aqueous [Fe(C6H4O2)2(H2O)]²⁻, square pyramidal, quintet, ligand bound by 4 phenolic O; ligand, in any protonation state: catecholate by B3LYP-D4/C-PCM with 12 explicit outer waters => average iron–phenolic O bond length 2.095 angstrom, mean iron–oxygen distance for inner-sphere water ligands 2.151 angstrom, number of hydrogen bonds donated to outer-sphere water molecules 2, number of HOH···solute hydrogen bonds from the outer waters 8
rutile O2Sn, Hg_Sn center, charge -1, spin 1/2, about C2h symmetry, nucleus: O with 2 Sn at 2.03 Å and 1 Hg at 2.18 Å, 2.18 Å from the atom with the most spin, mean of 2 alike by r²SCAN on HSE06 geometries (remark: in a test radical the isotropic part was over 25% off the all-electron value) => isotropic ¹⁷O HFCC -58.0 MHz, ¹⁷O dipolar hyperfine coupling T (A∥ = a_iso + 2T) -27.3 MHz
zircon (O4SiZr), (F_O + V_Si) complex, charge 0, spin 1/2, about Cs symmetry, nucleus: Si with 4 O at 1.62 to 1.63 Å, 3.38 Å from the atom with the most spin by r²SCAN on HSE06 geometries => ∫(ρ↑ − ρ↓) dV over the atom's Voronoi cell 0.000 electrons
C-type (bixbyite) Y2O3(111) without adsorbates, Cl atom (in Cl3Hf; bonded to Hf, and to Y of the surface; one of 2 alike) of reacted HfCl4 (split into Cl3Hf (on O and Y) and Cl (on Y)), adsorbate coverage of 0.52 per nm² by r²SCAN ΔSCF on r²SCAN+rVV10 geometries (remark: not checked against measurements; other products may be lower) => ΔBE(Cl 2p3/2) vs. Cl bonded to Hf in HfCl4(g) -3.26 eV, Cl 2p3/2 binding-energy shift excluding final-state relaxation, relative to Cl bound to Hf in gaseous HfCl4 -2.25 eV, final-state contribution to the Cl 2p3/2 core-level shift relative to Cl bonded to Hf in gas-phase HfCl4 -1.01 eV
monoclinic HfO2 (P21/c), C on O's site next to S on O's site, charge +2, on the O site with 3 Hf at 2.04 to 2.14 Å, atom: C with 1 O at 1.53 Å, 1 S at 1.84 Å and 2 Hf at 2.16 to 2.30 Å, part of the defect by r²SCAN => C Bader charge q (ground state) -0.43 e
gas-phase reaction of (η5-C5H5)Rh(CO)2 with CH3CH2OH to form Rh(CH3CH2O)(CO)2 and C5H6 by PW6B95-D3(BJ)//ωB97X-D3(BJ) (remark: the same calculation in ωB97M-V missed its lab check on activation energies; the saddle lies below the separated products) => activation enthalpy ΔH‡ at 298 K for the singlet pathway from isolated reactants 108.3 kJ/mol
the aqueous equilibrium [Y(C2H3O2)(H2O)6]²⁺ + C2H3O2⁻ ⇌ [Y(C2H3O2)2(H2O)5]⁺ + H2O, ligand, in any protonation state: acetate by r²SCAN-D4/SMD//B3LYP-D4 with 12 explicit outer waters (remark: the same calculation in ωB97M-V/SMD missed its lab check; the method's mean absolute error on like measurements is 2.9 log units) => log stability constant (log₁₀ K) at 25 °C 0.9
clean Mo(110) surface, O atom (bonded to C; one of 3 alike) of intact adsorbed Cr(CO)6, adsorbate coverage of 0.89 per nm² by r²SCAN on r²SCAN+rVV10 geometries (remark: a charge-transfer final state, so the main line may lie higher) => Q_Bader of O (final state, incl. core-hole charge) -0.72 e, adsorbate Bader electron gain in the core-hole state (overstates charge transfer) 0.86
oxidative attack of H2O2 on the Si–Si bond of Si(SiH3)(OH)2–SiH3 (a cluster representing silicon) in water, no additional explicit waters, 1 M etchant, concerted oxidation by PBE0-D3(BJ)/SMD//B3LYP-D4 (remark: this method missed its lab check; the change with temperature is unreliable) => log10 of the Eyring rate constant per bond (s⁻¹) at 80 °C and 1 M etchant -5.1
OZn, Ag_Zn center, defect charge -1, concentration 1e20 cm⁻³, carrier-phonon scattering not included by HSE06 (partly with r²SCAN force constants) + T-matrix and Boltzmann transport (remark: the same calculation in r2SCAN missed its lab check on dopants that give free carriers; the defect's scattering is probably a little low; the longest shear waves are probably too slow) => mean defect-induced phonon scattering rate at 0.5 THz 0.11 ns⁻¹, mean defect-induced phonon scattering rate at 1 THz 3.1 ns⁻¹
V-doped 2H-WSe2 (P63/mmc, 12.5% of W sites substituted, 2.0×10²¹ cm⁻³), layered bulk, neutral dopants in a periodic supercell, undoped r2SCAN+rVV10 lattice parameters, without SOC by TASK on r²SCAN+rVV10 geometries (remark: not checked against measurements; the sampled k-points may miss some valleys) => VBM position above EF in the charged, jellium-compensated undoped cell with the same hole count 0.468 eV
a-In–Ga–Zn–O with cation ratio In:Ga:Zn = 2:3:1, Ga atom (bonded to 6 O; 3.31 Å from the defect) at interstitial H (charge -1; as H on metal; nearest metals Ga at 1.5 Å, Ga at 2.4 Å, Ga at 2.8 Å, Ga at 3.1 Å and Ga at 3.3 Å) by HSE06 on r²SCAN geometries (remark: such values missed their lab check; a learned potential made the glass; usually not the lowest form at this charge; includes a lasting rearrangement of the glass) => NQCC C_Q for Ga-71 -13.4 MHz
single Co atom inserted into an amorphous SiCN:H network with 21 at.% H, defect charge +2, energetically preferred site of each cell, arithmetic mean over cells by r²SCAN (remark: the glass is a bond-switching model; the guest binds to a flaw of the glass in some cells) => Bader charge of Co 0.61 e, net spin moment 2 μ_B
theta-Al2O3 (C2/m, No. 12), Ni interstitial migration, path: the lowest for long-range travel along one line, charge +2 by r²SCAN (remark: a rival form or path lies close; the supercell may bias an open shell's anisotropy; it may have changed its form; not checked against measurements) => hopping barrier for (001) biaxial strain of -2% 1.116 eV
2H-WS2:Cl (P63/mmc, [Cl] = 7.7×10²⁰ cm⁻³, 2.08% of S sites), bulk layered material, dopants in the neutral charge state, periodically repeated, pristine-host r2SCAN+rVV10 cell, 3m point symmetry at the dopant site, without SOC by r²SCAN on r²SCAN+rVV10 geometries (remark: not checked against measurements; another form is close in energy, and other methods may prefer it; the sampled k-points may miss some valleys) => Fermi energy measured from the bottom of the conduction band in the dopant-free host with as many added electrons and a uniform neutralizing background 0.162 eV
MgO, (Na_Mg + H_i) complex, charge -1, spin 1/2, about C3v symmetry, nucleus: Na with 1 H at 1.84 Å and 6 O at 2.18 to 2.30 Å, part of the defect, 1.84 Å from the atom with the most spin by HSE (remark: this charge is never the stable one; the isotropic part lacks core polarization) => ²³Na isotropic hyperfine coupling constant 2.99 MHz, anisotropic HFCC b for Na-23 (A_parallel = a + 2b) 4.72 MHz
amorphous In-Zn oxide (In:Zn = 5:1), In atom (bonded to 6 O; to 5 O without the defect; 3.61 Å from the defect) at an O vacancy (charge +2; the missing O was bonded to 3 In and 1 Zn; nearest metals Zn at 1.3 Å, In at 2.3 Å, In at 2.4 Å, In at 2.9 Å and Zn at 3.2 Å) by r²SCAN (remark: such values missed their lab check, which had only other elements; a learned potential made the glass; includes a lasting rearrangement of the glass) => nuclear quadrupole interaction constant C_Q(¹¹⁵In) -205 MHz, EFG tensor asymmetry 0.83
reaction Ru(EtCp)(dmpd)* → Ru(cyclo[C(CH2CH3)CCHCHCH])(dmpd)* + H* on Ru(10-15) precovered with 5.9 O per nm², 1.69 nm² cell, dmpd: 2,4-dimethylpentadienyl by harmonic transition-state theory on r²SCAN+rVV10//rev-vdW-DF2 (remark: the same calculation in rev-vdW-DF2 missed its lab check on clean surfaces' barriers; the layer rearranges into a higher form than its reference, and a lower one may exist; the search may have missed a lower arrangement of the layer; may be too fast, as any rise to the separated fragments isn't counted) => log10(k1/s⁻¹), forward step, T = 200 °C 3.7, log10(k1/s⁻¹), forward step, T = 300 °C 5.3, log10(k1/s⁻¹), forward step, T = 400 °C 6.5, log10(reaction probability per collision from the gas) at 300 °C, site blocking by the layer ignored 0.0
clean In0.5Ga0.5As(110), C atom (bonded to 2 C and N) of intact adsorbed aniline, adsorbate coverage of 0.69 per nm² by r²SCAN ΔSCF on r²SCAN+rVV10 geometries (remark: not checked against measurements; the alloy is an ordered stand-in; less sure, as electrons probably drifted into a level that the hole pulls down) => C 1s CLS (ref. C bonded to N and 2 C in gaseous aniline) -0.32 eV, final-state (screening) part of the C 1s shift (relative to C bonded to N and 2 C in gaseous aniline) -1.80 eV
4H-SiC (P63mc), Mg on Si's site next to Si on C's site, on the quasi-cubic site of C and the quasi-cubic site of Si, net spin 1 μB at charge -1 and 0 μB at charge -2 by HSE (remark: the pair isn't bound at some charges; such values missed their lab check) => spectral width of the emission at T = 0 K (h⁺ capture, initial q = -2) 0.36 eV
HNMe2 adsorbed on Ge(111), with one H on each top Ge atom, molecular adsorption, coverage 0.80 nm⁻² by r²SCAN+rVV10 => smallest interatomic distance between non-bonded adsorbate N and surface H atoms 2.62 angstrom
F on O's site in amorphous In-Ga-Zn oxide (In:Ga:Zn = 5:1:6), mean over sites by HSE (remark: a learned potential made the glass; not checked against measurements; some of the neutral vacancies are shallow in r2SCAN, and may ionise in a larger cell) => Fermi level, counted upwards from the conduction band minimum, at which the ion takes two electrons and parts into a neutral O vacancy and a distant ion (charge +1) 0.61 eV
hydroxylated m-ZrO2(-111) slab carrying 4.5 bridging OH groups per square nanometre, reaction O-H* + Ti(OiPr)4 → O-Ti(OiPr)3* + iPrOH (first ligand exchange), cell area 1.33 nm² by HSE06-D3(BJ)//r²SCAN+rVV10 => calculated pre-reaction bandgap of the thin slab with surface states included 5.54 eV, position of the slab's highest filled level on the vacuum scale prior to the reaction step -7.23 eV, position of the initial slab's lowest empty electronic state relative to E_vac -1.69 eV, calculated thin-slab band gap including surface states at the transition state 4.68 eV, calculated thin-slab Eg including surface states after reaction and desorption of any gaseous byproduct 5.39 eV, top of the slab's occupied states referenced to vacuum after the step once any gaseous product has left -6.80 eV
polar orthorhombic HfO2 (space group 29) with cation-site Lu at 6.25% and compensating O vacancies on 1.56% of the O sublattice, 0% biaxial strain relative to the polar phase's (111) plane, lowest-energy orientation for this phase, one Hf30Lu2O63 SQS cell by r²SCAN+rVV10 => cell volume divided by the number of cation sites 33.39 Å3, average in-plane stress (positive = tensile, negative = compressive) 0.2 GPa
GeH2(GeH3)-GeH3 + HO2⁻ reaction (aqueous Ge-Ge oxidation, cluster model of Ge), no additional explicit waters, 1 M etchant, concerted oxidation by ωB97M-V/SMD//B3LYP-D4 (remark: this method missed its lab check; with so few waters the barrier may be far off; ωB97M-V's barriers for Ge and SiGe are far above those from measured etch rates) => gas-phase electronic contribution to the activation free energy at 25 °C -117.6 kJ/mol, implicit solvation contribution to the free energy barrier at 25 °C 172.2 kJ/mol, ΔZPE‡ at 25 °C -2.6 kJ/mol, thermal enthalpy term in the activation free energy at 25 °C 2.1 kJ/mol, activation entropy term −TΔS‡ at 25 °C 34.6 kJ/mol
a single Sn adatom on W(100) by transition-state theory on RPBE with r²SCAN+rVV10's prefactor (remark: the same calculation in r2SCAN+rVV10 missed its lab check on barriers; the prefactor is assumed, and may be tenfold off) => exchange frequency per pathway with a surface atom at 25 °C 9.4e-15 s⁻¹, exchange frequency per pathway with a surface atom at 100 °C 2.2e-09 s⁻¹, exchange frequency per pathway with a surface atom at 250 °C 0.0028 s⁻¹, exchange frequency per pathway with a surface atom at 400 °C 6.8 s⁻¹
a-TeO2, reaction Te-O + HF → Te-F + H-O of one molecule with one Te-O bond, for cleavage of one 1.89 Å bond selected for a low transition-state energy, where the attacked Te has 4 O neighbors and the departing O has 2 Te neighbors, with an Te–O–Te angle of 107° by PBE0-D3(BJ) on r²SCAN+rVV10 geometries (remark: a learned potential made the glass) => calculated band gap at Γ of the host cell before the molecule is added 4.59 eV, calculated Eg(Γ) of the cell in the reactant complex 4.55 eV, calculated cell bandgap at the Γ point after the reaction 4.63 eV
orthorhombic Hf0.5Zr0.5O2 slab between the (111) surfaces of two TiN electrodes, N atom (bonded to 3 Ti at 2.13 to 2.16 Å and 2 Zr at 2.17 to 2.28 Å; 2.9 Å from the defect's centre; 1.3 Å outside the electrode's outer plane that the polarization points towards) at F on O's site (1.1 Å outside the electrode's outer plane that the polarization points towards) in a stack by r²SCAN ΔSCF (remark: atoms' shifts narrowly missed their lab check; one small model of the interface; includes a wider rearrangement of the stack; atoms move off their sites; the stack's own moments are left out) => change in the same atom's N 1s binding energy on introducing the defect -0.58 eV
amorphous ZrO2 capacitor with TiN(001) electrodes and 5.2 excess O atoms per nm², Ti atom (bonded to 1 O at 1.97 Å and 5 N at 2.10 to 2.15 Å; 2.0 Å from the defect's centre; in the electrode's outer plane) at an O vacancy (2.0 Å into the amorphous ZrO2 from the electrode's outer plane) in a stack by PBEsol ΔSCF on r²SCAN geometries (remark: atoms' shifts narrowly missed their lab check; one small model of the interface; includes a wider rearrangement of the stack; atoms move off their sites; the defect has rebonded away from its first site) => Ti 2p3/2 CEBE (zero at EF, scale calibrated to one measured line) 456.16 eV, Ti 2p core-electron binding energy (CEBE) minus its mean inside the electrode without the defect 0.63 eV, initial-state part of ΔEB(Ti 2p) w.r.t. the mean EB of interior electrode sites with the defect absent 0.66 eV, ΔEB(Ti 2p), final-state component, with zero at the mean line inside the electrode of the defect-free stack -0.03 eV
gas-phase abstraction Ru(C6H6)(chd) + Br → Ru(cyclo[CH2CHCHCHCHCH])(C6H6) + HBr, chd: 1,3-cyclohexadiene by ωB97M-V//ωB97X-D3(BJ) (remark: this method missed its lab check on activation energies; the saddle lies below the separated products) => H(TS) − H(separated reactants) at 298 K on the doublet (S = 1/2) surface -21.5 kJ/mol
a-InGaZnO4 cooled at a rate of 3 × 10¹² K/s, O atom (neighbours Ga at 1.85 Å (which has 4 O), Zn at 1.90 Å (3 O), In at 2.15 Å (5 O); 2.75 Å from the defect) at an O vacancy holding one H (charge +1; as H on metal; the missing O was bonded to 1 In, 1 Ga and 1 Zn; nearest metals Ga at 1.9 Å, Zn at 1.9 Å, In at 2.2 Å, Ga at 3.5 Å and Ga at 3.5 Å) by LAK ΔSCF on r²SCAN geometries (remark: not checked against measurements; a learned potential made the glass; without the cell's charged background, about 0.2 eV higher per unit of positive charge) => O 1s core-level binding energy shift relative to the O average in the defect-free film 0.38 eV
a-SiO2 (4.1 OH/nm²), band of the Si-O stretch of OH bonded to Si (mixed with the motion of the slab's own bonds; the lower in wavenumber of 2 such; 2 modes per cell) at the reacting site before the step O-H* + O-HfBr3* → (O)2HfBr2* + HBr (earlier: HfBr4 binds at O-H and loses Br as HBr), 1.5 nm² surface cell by GGA-PBEsol (remark: such values missed their lab check in r2SCAN+rVV10; one small patch, and a learned potential made the glass) => mean harmonic wavenumber weighted by IR intensity 959 cm⁻¹